compound; symmetry; case; theory; remark; E_f [eV]
platinum palladium sulfide PtPdS₄; -; v_Pd⁰ center in a sheet, supercell size: 36 atoms, reference: pure elements; GGA-PBEsol; -; 2.83
titanium vanadium carbide TiVC₂; R3̄m; Cᵢ⁰ center, supercell size: 28 atoms, reference: pure elements; GGA-PBE; -; 3.03
SnSi7Ge8; I-4m2; neutral Sn-on-Ge antisite (next to 3 Si and 1 Sn), 32-atom cell, from the pure elements; r²SCAN; -; 0.70
ordered Sn₀.₅Si₀.₅O₂; C222₁; v_Si⁰ center, supercell size: 24 atoms, reference: pure elements; PBE+D3; doubtful: it includes the strain energy of another functional's geometry; 14.06
indium aluminum sulfide InAlS₃; R3c; Alᵢ⁰ center, supercell size: 30 atoms, reference: pure elements; GGA-PBE; -; 1.40
AuAgZn₂ intermetallic; Fm3̄m; v_Ag⁰ center, supercell size: 32 atoms, reference: pure elements; PET-OMat-S (machine-learned potential); -; 0.08
willemite-II trisilicon tetranitride; I4̄3d; Hᵢ⁰ center, N-rich case, periodic cell with 28 atoms; GGA-PBE; doubtful: it includes the strain energy of another functional's geometry; 3.43
Ge2SiC; P3m1; neutral Si-on-Ge antisite (next to 3 C and 1 Si), 36-atom cell, from the pure elements; PET-OMat-S (machine-learned potential); -; -0.38